{"formula": "4H-SiC", "sg": "P63mc", "case": "Sc on Si's site next to interstitial C, on the quasi-cubic site of Si, net spin 1 μB at charge 0 and 0 μB at charge -1, in a metastable form at charge -1", "xc": "DD-r²SCAN + one-dimensional multiphonon theory with HSE06 coupling", "remark": "from an extrapolated curve; other routes probably dominate; such values missed their lab check badly, and real capture can be far faster", "hole capture cross section by direct multiphonon emission at 300 K for the defect in charge state -1 [cm²]": 1.6e-21}
{"formula": "rutile SnO2", "case": "Pt-for-Sn substitution, net spin moment: 1 μB for charge +1, 0 μB for charge 0", "xc": "r²SCAN + one-dimensional multiphonon theory with HSE06 coupling", "remark": "other routes probably dominate; such values missed their lab check badly, and real capture can be far faster", "direct multiphonon electron capture cross-section at 300 K, charge state +1 [cm²]": 9e-20}